compound  symmetry  theory  remark  mixing enthalpy with respect to P-62m MgLaTl and P-62m MgLaGa [meV per atom]
Mg<sub>3</sub>La<sub>3</sub>Tl<sub>2</sub>Ga  #174  PBE+D3(BJ)  doubtful: it includes the strain energy of another functional's geometry  -1.458